Computed values

ωB97M-V//PBE0-D3(BJ) gives the gas-phase reaction ZnEt2(NH2Me) → ZnEt2 + MeNH2 (remark: not checked against measurements) a BDE at 298 K of 41.5 kJ mol⁻¹, a Gibbs free energy of reaction at 298 K and 1 bar of -7 kJ mol⁻¹, a Gibbs free energy of reaction at 500 K and 1 bar of -41 kJ mol⁻¹ and a Gibbs free energy of reaction at 700 K and 1 bar of -74 kJ mol⁻¹.

CCSD(T)//PBE0-D3(BJ) gives the gas-phase reaction SiI(OMe)3 → Si(OMe)3 + I a BDE at 298 K of 349.6 kJ mol⁻¹.

r2SCAN-D4//PBE0-D3(BJ) predicts that the gas-phase reaction VO(NEtMe)3 → VO(NEtMe)2 + NEtMe (remark: not checked against measurements) has a BDE at 298 K of 285.0 kJ mol⁻¹.

CCSD(T)//PBE0-D3(BJ) predicts that the gas-phase reaction PCl3 → PCl2 + Cl has a BDE at 298 K of 310.7 kJ mol⁻¹.

ωB97M(2)//PBE0-D3(BJ) gives the gas-phase reaction ZnCl(NMe2) → Zn(NMe2) + Cl a BDE at 298 K of 446.9 kJ mol⁻¹.

ωB97M-V//PBE0-D3(BJ) predicts that the gas-phase reaction AlCl2(NHiPr) → AlCl2 + NHiPr (remark: not checked against measurements) has a BDE at 298 K of 426.7 kJ mol⁻¹, a Gibbs free energy of reaction at 298 K and 1 bar of 370 kJ mol⁻¹, a Gibbs free energy of reaction at 500 K and 1 bar of 328 kJ mol⁻¹ and a Gibbs free energy of reaction at 700 K and 1 bar of 288 kJ mol⁻¹.

ωB97M(2)//PBE0-D3(BJ) gives the gas-phase reaction MoF5(OiPr) → MoF5 + OiPr (remark: not checked against measurements) a BDE at 298 K of 289.8 kJ mol⁻¹.

CCSD(T)//PBE0-D3(BJ) predicts that the gas-phase reaction Ta(nPr)F4 → TaF4 + nPr has a BDE at 298 K of 281.5 kJ mol⁻¹.

CCSD(T)//PBE0-D3(BJ) predicts that the gas-phase reaction WCl5(PH3) → WCl5 + PH3 (remark: spin-orbit coupling is treated only roughly) has a BDE at 298 K of 67.3 kJ mol⁻¹.

CCSD(T)//PBE0-D3(BJ) gives the gas-phase reaction MgCl(OiPr) → MgCl + OiPr (remark: not checked against measurements) a BDE at 298 K of 408.0 kJ mol⁻¹.

PBE0-D3(BJ) gives the gas-phase reaction Sn(OH) → Sn + OH (remark: not checked against measurements; spin-orbit coupling is treated only roughly) a BDE at 298 K of 337.9 kJ mol⁻¹ and an entropy of reaction, ΔS$_{rxn}$ (T = 298 K, P = 1 bar) of 92 J/(mol K).

r2SCAN-D4//PBE0-D3(BJ) predicts that the gas-phase reaction Cu(C5Me5)2 → Cu(C5Me5) + C5Me5 (remark: not checked against measurements; the functionals disagree widely) has a BDE at 298 K of 255.9 kJ mol⁻¹.

r2SCAN-D4//PBE0-D3(BJ) gives the gas-phase reaction SeMeBr → SeMe + Br a BDE at 298 K of 217.1 kJ mol⁻¹.

ωB97M-V//PBE0-D3(BJ) predicts that the gas-phase reaction MgCp(iBu) → MgCp + iBu (remark: not checked against measurements) has a BDE at 298 K of 265.8 kJ mol⁻¹, a Gibbs free energy of reaction at 298 K and 1 bar of 216 kJ mol⁻¹, a Gibbs free energy of reaction at 500 K and 1 bar of 179 kJ mol⁻¹ and a Gibbs free energy of reaction at 700 K and 1 bar of 142 kJ mol⁻¹.

r2SCAN-D4//PBE0-D3(BJ) predicts that the gas-phase reaction RuI2 → RuI + I (remark: not checked against measurements; spin-orbit coupling is treated only roughly) has a BDE at 298 K of 287.4 kJ mol⁻¹.

r2SCAN-D4//PBE0-D3(BJ) predicts that the gas-phase reaction Lu(NEtMe)3 → Lu(NEtMe)2 + NEtMe (remark: not checked against measurements) has a BDE at 298 K of 332.1 kJ mol⁻¹.

ωB97M(2)//PBE0-D3(BJ) gives the gas-phase reaction SeMe(hmds) → SeMe + hmds (hmds: bis(trimethylsilyl)amido) (remark: not checked against measurements) a BDE at 298 K of 271.0 kJ mol⁻¹.

ωB97M-V//PBE0-D3(BJ) gives the gas-phase reaction HfCp2(NH2)2 → HfCp2(NH2) + NH2 (remark: not checked against measurements) a BDE at 298 K of 364.6 kJ mol⁻¹, a Gibbs free energy of reaction at 298 K and 1 bar of 317 kJ mol⁻¹, a Gibbs free energy of reaction at 500 K and 1 bar of 286 kJ mol⁻¹ and a Gibbs free energy of reaction at 700 K and 1 bar of 256 kJ mol⁻¹.

ωB97M-V//PBE0-D3(BJ) gives the gas-phase reaction Fe(chd)(CO)3 → Fe(chd)(CO)2 + CO (chd: 1,3-cyclohexadiene) (remark: this method missed its lab check; a ground state's spin is unsure) a BDE at 298 K of 172.1 kJ mol⁻¹, a Gibbs free energy of reaction at 298 K and 1 bar of 123 kJ mol⁻¹, a Gibbs free energy of reaction at 500 K and 1 bar of 88 kJ mol⁻¹ and a Gibbs free energy of reaction at 700 K and 1 bar of 54 kJ mol⁻¹.

PBE0-D3(BJ) gives the gas-phase reaction SeBr → Se + Br a BDE at 298 K of 235.9 kJ mol⁻¹ and an entropy of reaction, ΔS$_{rxn}$ (T = 298 K, P = 1 bar) of 95 J/(mol K).

ωB97M-V//PBE0-D3(BJ) gives the gas-phase reaction NbI → Nb + I (remark: not checked against measurements; spin-orbit coupling is treated only roughly) a BDE at 298 K of 291.3 kJ mol⁻¹, a Gibbs free energy of reaction at 298 K and 1 bar of 264 kJ mol⁻¹, a Gibbs free energy of reaction at 500 K and 1 bar of 246 kJ mol⁻¹ and a Gibbs free energy of reaction at 700 K and 1 bar of 227 kJ mol⁻¹.

PBE0-D3(BJ) predicts that the gas-phase reaction SiF3(NiPr2) → SiF3 + NiPr2 (remark: not checked against measurements) has a BDE at 298 K of 417.2 kJ mol⁻¹ and an entropy of reaction, ΔS$_{rxn}$ (T = 298 K, P = 1 bar) of 192 J/(mol K).

ωB97M-V//PBE0-D3(BJ) gives the gas-phase reaction BiCl2(SH) → BiCl2 + SH (remark: not checked against measurements) a BDE at 298 K of 220.5 kJ mol⁻¹, a Gibbs free energy of reaction at 298 K and 1 bar of 178 kJ mol⁻¹, a Gibbs free energy of reaction at 500 K and 1 bar of 148 kJ mol⁻¹ and a Gibbs free energy of reaction at 700 K and 1 bar of 119 kJ mol⁻¹.

ωB97M(2)//PBE0-D3(BJ) predicts that the gas-phase reaction AsMe2(NCO) → AsMe2 + NCO (remark: not checked against measurements) has a BDE at 298 K of 348.6 kJ mol⁻¹.